Simulation summary

RbScTe2 (space group R-3m, No. 166) by r2SCAN+rVV10 => bulk modulus K 34 GPa
SrSiO3 (space group P212121) by r2SCAN+rVV10 => formation energy -3.27 eV atom⁻¹ [experiment: SrSiO3 (C2/c): formation enthalpy = -1633.9 kJ/mol (298 K)]
Ca4IrSn12 (space group Im-3m, No. 229) by r2SCAN => magnetization M 0.00 μB/atom
GaAlP2 (space group Pmc21, No. 26) by an optimally tuned hybrid (PBE-based, with a spin-orbit correction) => min. direct gap minus Eg (optimally tuned hybrid DFT) 0.21 eV
Ac5Ni2Pd2In (space group Cmcm, No. 63) by r2SCAN => theoretical bandgap energy 0.00 eV
Cs2SrTi2O6 (space group I4/mmm, No. 139) by r2SCAN => cell volume per atom 16.7 Å³ per atom
CsAsS (space group R-3) by r2SCAN+rVV10 => magnetization M 0.00 μB/atom
silicon(IV) oxide (SiO2) (space group C2, No. 5) by r2SCAN+rVV10 => ρ_calc 1.91 g/cm³, energy relative to the most stable decomposition products 34 meV/atom, cohesive energy of the solid 6.53 eV atom⁻¹ [experiment: SiO2 (phase not stated): density = 2.66 g/cm³ (298 K); SiO2 (quartz, P3121): cohesive energy = 1851 kJ/mol (0 K)]
K2Nd18Te21 (space group P-62m, No. 189) by r2SCAN+rVV10 (remark: 4f moments left out) => magnetization M 0.00 μB/atom
molybdite (molybdic oxide) by HSE06+D3 => magnetization M 0.00 μB/atom
trisodium niobate (Na3NbO4) (space group P2/c, No. 13) by r2SCAN => formation energy -2.43 eV atom⁻¹
nitratine (NaNO3) (space group R-3c) by r2SCAN+rVV10 => ρ_calc 2.38 g/cm³, energy relative to the most stable decomposition products -255 meV/atom, cohesive energy of the solid 3.95 eV atom⁻¹ [experiment: density = 2.26 g/cm³ (trigonal, single crystal), cohesive energy = 1795.4 kJ/mol, or 3.7216 eV per atom (enthalpy of atomisation at 298 K)]
LiCu2PS4 (space group Pmn21) by r2SCAN => formation energy -0.61 eV atom⁻¹
Zr3SnC (space group Pm-3m) by r2SCAN, with faces that a learned potential relaxed and DFT didn't => energy of formation of a 5 nm nanocrystal based on surface slabs optimised with an ML potential instead of DFT -0.341 eV atom⁻¹
YbCo2Si2 (space group I4/mmm, No. 139) by r2SCAN => formation energy -0.68 eV atom⁻¹
NaSrTaSiO6 (space group F-43m, No. 216) by r2SCAN => self-trapping energy EST of a hole 0.32 eV, hole polaron level above the VBM 1.16 eV